{"formula": "half-Heusler TaRhSn", "xc": "PBEsol+DMFT", "calculated electronic band gap [eV]": 1.12}
{"formula": "NbV2N", "sg": "No. 12", "xc": "DFT-r2SCAN", "⟨d⟩ from the Nb site to its 2 NNs [Å]": 2.218}